Calculated properties

1. the reaction AlH3(N(CH3)3)* → AlH2(N(CH3)3)* + H* on Ir(111) precovered with 6.8 Cl per nm², 1.03 nm² cell: RPBE//rev-vdW-DF2 (remark: the saddle has no imaginary mode on a rigid slab; the clean surface's value is doubtful) change in apparent activation energy relative to the clean surface, both measured from the gas phase 0.03 eV
2. O vacancy near the interface of monoclinic HfO2 with its (001) face on amorphous SiO2, 2.2 Å into the amorphous SiO2 from interface 1, total charge 0, reaction: among the atoms of Si-Si + NH3, a step that breaks Si-Si and N-H and forms Hf-O, Hf-N, Hf-O, Si-O and Si-H: r²SCAN (remark: one path at one site in one model; not checked against measurements) energy of the initial state with respect to the neutral site plus free NH3 -0.42 eV, FS energy referenced to the separated reactants, neutral site and gas-phase NH3 -2.69 eV
3. (0001) surface of β-Si3N4 covered with NH2 (6.0 nm⁻²) and NH (6.0 nm⁻²), reaction N-H* + SiBr4 → N-SiBr3* + HBr (first ligand exchange), simulation box cross-sectional area: 1.50 nm2: HSE06-D3(BJ)//r2SCAN+rVV10 with a ωB97M-V cluster correction (remark: r2SCAN+rVV10 missed its lab check on barriers; includes a rearrangement after desorption) overall barrier for reaction and desorption, taken as the largest uphill energy difference from any earlier to any later state 0.31 eV
4. ordered Mg0.125Zn0.875Se in No. 216, Sc(Mg) defect, atomically ordered alloy, growth limit most favourable to defect formation, scandium and magnesium chemical potentials of -2.4 and -1.24 eV, respectively, measured from the elements: r2SCAN with HSE06 band edges + a polaron self-interaction correction (remark: not checked against measurements) defect formation energy at the valence band maximum (q = 0) 1.65 eV
5. amorphous HfO2 with 6.7 OH per nm², reaction O-H* + InMe3 → O-InMe2* + CH4 (first ligand exchange), 1.19 nm² cell: r2SCAN+rVV10 (remark: one patch of a glass that a learned potential made) top of the slab's occupied states referenced to vacuum after the step once any gaseous product has left -5.74 eV, slab ε_LUMO referenced to the vacuum level (after the step, any evolved gas removed) -1.44 eV, change in slab dipole per cell along the outward normal from before to after the step, once any volatile product has left 0.02 e Å
6. Si2N2O on Si(001), N atom (bonded to 1 H at 1.03 Å and 3 Si at 1.83 to 1.93 Å; 4.6 Å from the defect's centre; 4.7 Å into the amorphous Si2N2O from the other interface) at an O vacancy (charge +2; 2.8 Å into the amorphous Si2N2O from the interface) in a stack: HSE06 ΔSCF (remark: atoms' shifts narrowly missed their lab check; one small model of the interface) N 1s core-level shift relative to the same atom in the defect-free structure 2.53 eV
7. clean Au(100) surface after uptake of 3.0 S atoms/nm², periodic surface cell, 1.34 nm² in area: r2SCAN+rVV10 (remark: this method missed its lab check on level shifts) work function 5.31 eV, work function change relative to the unmodified surface 0.19 eV
8. α-cristobalite SiO2(101) with 4.9 single silanols per nm², reaction O-SiF3* + H2O → O-SiF2(OH)* + HF (co-reactant's ligand exchange; following O-H* + SiF4 → O-SiF3* + HF; the grafted Si is bonded to one O of the surface), 1.63 nm² cell: transition-state theory on HSE06-D3(BJ)//r2SCAN+rVV10 with a ωB97M-V cluster correction (remark: r2SCAN+rVV10 missed its lab check on barriers; a higher saddle may lie on the way) log10 of the reaction rate per free site (s⁻¹) from the gas phase at 1 Torr and 100 °C -1.7, log10 of the reaction rate per free site (s⁻¹) from the gas phase at 1 Torr and 200 °C -1.3, log10 of the reaction rate per free site (s⁻¹) from the gas phase at 1 Torr and 300 °C -1.0, log10 of the reaction rate per free site (s⁻¹) from the gas phase at 1 Torr and 400 °C -0.8, log10 k for the surface reaction of the adsorbed reactant (k in s⁻¹, 100 °C) 0.2, log10 k for the surface reaction of the adsorbed reactant (k in s⁻¹, 200 °C) 2.5
9. molybdenum hemicarbide (Mo2C) in No. 60, vacancy-mediated vanadium diffusion, substituting for Mo, with an Mo vacancy partner, cell setting a < c < b: r²SCAN (remark: this method missed its lab check; a structure wasn't relaxed in its final electronic state) Q at fixed vacancy concentration 2.52 eV
10. silicon (100) surface in the 2×1 reconstruction with one hydrogen atom bonded to each dimer atom, C atom (in C7H9Mn; bonded to 3 C and Mn) of the adsorbed product of the step Si-H* + Mn(EtCp)2 → Si-Mn(EtCp)* + EtCpH, areal coverage of 0.85 per square nanometer: PBEsol ΔSCF on r2SCAN+rVV10 geometries (remark: not checked against measurements; the free molecule's spin state is unsure; the product may have lower forms) ΔBE(C 1s) vs. gas-phase CH4 (reference C bonded to 4 H) -1.17 eV
11. transition state of the gas-phase addition Nb((CH3)3CN)(N(CH3)2)3 + SiH2Cl2 → Nb(SiH2ClNC(CH3)3)(N(CH3)2)3Cl, on the singlet potential energy surface: ωB97X-D3(BJ) imag. freq. (abs. value) 47 cm⁻¹, q_Hirshfeld (first reactant fragment) 0.47 e
12. added fluorine atom in amorphous Ta50C25N25, in one cell, at the highest saddle of the easiest endless path, with nearby atoms Ta 2.10, Ta 2.16, N 2.23, N 2.25, Ta 2.40, Ta 2.57 Å away, without zero-point energy: r²SCAN (remark: not checked against measurements; an unconverged hop may be higher; for H in metallic glasses such barriers are mostly above the measured ones; a learned potential made the glass) energy barrier to permeation per permeating atom measured from gas-phase F2 -1.01 eV
13. the reaction Si3H8* → SiH3SiH2SiH2* + H* on Si-terminated NiSi2(111) precovered with 15.6 Ni per nm², 1.15 nm² cell: rev-vdW-DF2 (remark: not checked against measurements; an adsorbate has partly split; it may split as it lands; an adsorbed state may be short-lived) reaction energy relative to isolated adsorbed species, without coadsorbate interactions -0.54 eV
14. the gas-phase reaction Hf(N(CH3)2)3Cp + cyclo[NHSiH2NHSiH2] → Hf(NHSiH2NHSiH2(cyclo[CHCHCHCHCH]))(N(CH3)2)3, second reactant: a molecular model of a silazane ring of two Si; surface modeled: silicon nitride: PW6B95-D3(BJ)//ωB97X-D3(BJ) (remark: not checked against measurements; another of the model's groups binds in the highest saddle, which may lie too low; a structure keeps a stray imaginary mode; part of the path wasn't followed, so the barrier may be higher) ΔH‡ (298 K, singlet path, vs. separated reactants) 54.0 kJ mol⁻¹
15. wet-etch step in which aqueous HF2⁻ breaks the Hf-O bond of the HfO2 cluster model Hf(OH)F2-OHf(OH)3, extra explicit waters: 3, etchant: 1 M, path: new group binds to the metal first: PBE0-D3(BJ)/SMD//B3LYP-D4 (remark: this method missed its lab check; includes the metal's uptake of water; the metal may hold too few waters; forms with a further bridge, which can be much lower, were left out) G_rel of the reactant complex (RC) at 25 °C, with the infinitely separated reactants set to zero -71.9 kJ mol⁻¹, ΔG‡(TS1) vs. separated reactants (Hf–F formation + H transfer, 25 °C) -60.3 kJ mol⁻¹, relative Gibbs energy of intermediate 1 (bond intact, new group other than H2O on the metal center, 25 °C, separated reactants = 0) -133.1 kJ mol⁻¹, Gibbs free energy of TS2 (Hf–F bond formation with H transfer) relative to the separated reactants at 25 °C -93.8 kJ mol⁻¹, relative Gibbs energy ΔG of INT2 (bond uncleaved, incoming non-water group bound to the metal, 25 °C, separated reactants as zero) -167.2 kJ mol⁻¹, ΔG(separated reactants → Hf-O cleavage TS3) at 25 °C -105.0 kJ mol⁻¹
16. MoSi2 in I4/mmm, interstitial F, another low site, F next to 1 Si and 2 Mo, 1.07 Å from the nearest ideal Si site: r2SCAN+rVV10 on rescaled r2SCAN geometries (remark: not checked against measurements) relative energy E_rel with respect to the site most favoured by r2SCAN (F with 1 Si and 1 Mo neighbours, no zero-point correction) 0.10 eV
17. oxygen vacancy near the interface between amorphous Al2O3 and ZnO(11-20), in a-Al2O3, 1.7 Å from interface 1, site bonded to 3 Al, EF at the ZnO VBM, referenced to molecular O2: r²SCAN (remark: one site in one model; a nearby site is lower; a lower state of another sort isn't counted; a lower structure may be missing; not checked against measurements) defect formation energy in charge state +2 1.83 eV
18. a-SiO2 on a-InGaZnO4 (model 2), O atom (bonded to 1 O at 1.19 Å; 2.9 Å from the defect's centre; 1.6 Å into the amorphous InGaZnO4 from the interface) at a Ga vacancy with added H (charge +2; spin moment 2 μB; 2.2 Å into the amorphous InGaZnO4 from the interface) in a stack: HSE (remark: one small model of the interface; includes a wider rearrangement of the stack; atoms move off their sites) ground-state intrinsic atomic orbital charge q_IAO of O 0.10 e
19. gas-phase abstraction reaction of Zn(CH3)2 with NH2 to give Zn(CH2)(CH3) and NH3: r2SCAN-D4//ωB97X-D3(BJ) ΔH_rxn at 298 K -29.0 kJ mol⁻¹
20. the reaction SiCl3I* → SiCl2I* + Cl* on Si/Ti-terminated C54-TiSi2(131) (axes a < b < c): optB88-vdW//rev-vdW-DF2 (remark: not checked against measurements; an adsorbate has partly split) reaction energy relative to isolated adsorbed species, without coadsorbate interactions -1.43 eV
21. clean cubic TaN(100) in a distorted geometry, N atom (bonded to 2 C and W, and to Ta of the surface; one of 2 alike) of intact adsorbed W(NtBu)2(NMe2)2, areal coverage of 0.65 per square nanometer: r2SCAN+rVV10 (remark: the thin slab distorts; the surface is metastable, as it has a lower form; at best metastable, as a reacted form is lower; a bond of the surface opens) distance from N to its nearest bonded C neighbour 1.46 Å, longest N-C bond distance 1.47 Å, bond length d(N-W) 2.23 Å, adsorbate–substrate bond distance d(N–Ta) 2.20 Å, height above the topmost non-hydrogen atom of the adsorbate-free surface 1.8 Å
22. amorphous GaZnO_x (Ga/Zn = 1/1), O atom (bonded to 2 Ga and 1 Zn; 2.85 Å from the defect) at an O vacancy holding two H (charge 0; as two H on metals; the missing O was bonded to 2 Ga and 1 Zn; nearest metals Ga at 1.8 Å, Zn at 2.0 Å, Zn at 3.0 Å, Zn at 3.1 Å and Ga at 3.2 Å): r²SCAN (remark: such values missed their lab check; a learned potential made the glass; includes a lasting rearrangement of the glass) C_Q(¹⁷O) 4.47 MHz, quadrupole asymmetry parameter η 0.29
23. single layer of NbOI2-type NbOI2, at -2% strain along the halogen-bridged axis with the other axis held, in a form with the cell's two metals shifted opposite ways, on the polar form's lattice: r²SCAN (remark: not checked against measurements) ΔE relative to the polar phase 5.57 meV per 8-atom cell
24. molybdenum mononitride (MoN) in No. 62, Hf(Mo) defect: r²SCAN Bader charge on Hf 2.07 e, μ(Hf) 0 Bohr magnetons, relaxation volume 2.8 Å^3, closest Hf-N contact 2.18 Å, closest Hf-Mo contact 2.77 Å
25. NH2/NH3-terminated GaN(0001) (3:1, one ligand on every top Ga) after HCl adsorption at 1.9 nm⁻², periodic surface cell, 1.05 nm² in area: r2SCAN+rVV10 (remark: a rebuilt layer, which a real surface needn't reach; the polar slab has an unscreened field) mean atoms-in-molecules (AIM) charge by Bader partitioning for added H with N coordination number 1 0.36 e, mean H-N bond length for added H bonded to 1 N 1.018 Å
26. N dangling bond + F, backed by two Si, near the interface of Si3N4 on polar Al0.25Ga0.75N faces, 4.6 Å into amorphous Si3N4 from interface 2 (N face, (000-1), of Al0.25Ga0.75N): HSE (remark: one site in one model; a lower structure may be missing; the passivant doesn't stay bonded at the defect; the defect moves or rebonds away from this site; this method missed its lab check) thermodynamic charge-state transition energy (-1/-2) from the valence band top of Al0.25Ga0.75N 2.94 eV
27. monoclinic gallium sesquioxide, Ca(Ga)–Si(Ga) pair, minimum-energy configuration at every charge state: DD-r2SCAN (remark: not checked against measurements) E(+/0) - E_VBM 1.26 eV, ∂(ε(+1/0) − E_VBM)/∂P -7 meV/GPa, pressure coefficient of EC − ε(+1/0) 52 meV/GPa
28. gaseous Fe(OH)2, name: dihydroxoiron: binary-encounter-Bethe (BEB) theory on G0W0 levels//ωB97X-D3(BJ) (remark: not checked against measurements) total electron ionization cross section at 10 eV 0.0148 Å², total electron ionization cross section at 12 eV 0.235 Å², total electron ionization cross section at 15 eV 1.12 Å², total electron ionization cross section at 20 eV 2.68 Å², total electron ionization cross section at 30 eV 4.90 Å², total electron ionization cross section at 50 eV 7.07 Å²
29. initially bare Mo(100), then modified (added F: 1.3 per nm²), recoil ejection of MoF from the surface, kick along the outward normal to the group MoF as a whole with ligands that it shared with its neighbours, which has 9 Mo-Mo and 1 F-Mo bonds to the surface and whose Mo lies 1.69 Å below the highest atom, 0.79 nm² cell at 0 K, one trajectory after a recoil of 7.926 eV: r2SCAN molecular dynamics outward normal displacement Δz of MoF at 167.04 fs 3.50 Å, outward normal displacement Δz of MoF at 219.34 fs 4.01 Å
30. aqueous conversion of [Mo(C4H3O6)(OH)(H2O)2] (octahedral, triplet, ligand bound by 1 alcohol O and 2 carboxyl O, protonated at alcohol O) to [MoO(C4H4O6)(H2O)3] (octahedral, singlet, ligand bound by 1 alcohol O and 1 carboxyl O, protonated at alcohol O and carboxyl O), balanced by liquid water; ligand, in any protonation state: L-tartrate: LC-ωPBE-D3(BJ)/SMD//B3LYP-D4 with no outer waters (remark: not checked against measurements) standard ΔG at 25 °C 34.6 kJ mol⁻¹
31. Wulff shape of non-polar orthorhombic (Pbcn) ZrO2, bare, built from the faces (001), (010), (011), (100), (101), (110), (111): r2SCAN+rVV10 (remark: not checked against measurements; the Pbcn crystal isn't quite a minimum; rests on films that keep their phase only while their symmetry is held) (110) surface area fraction 13 %, (111) surface area fraction 74 %, (010) surface area fraction 0.0 %, (100) surface area fraction 1 %, (001) surface area fraction 5 %, (011) surface area fraction 0.0 %
32. ordered Hf0.5Zr0.5O2 in No. 7, Mg(Hf)–Vac(O) pair, O position, neighbour shell 2 Hf + 1 Zr averaging 2.11 Å, spin moment 1 μB at q = -1, 0 μB at q = -2, metastable at q = -2: r²SCAN (remark: the host also self-traps holes; such energies were too low in their lab check) Eem for hole capture at q = -2 (vertical, if radiative) 3.16 eV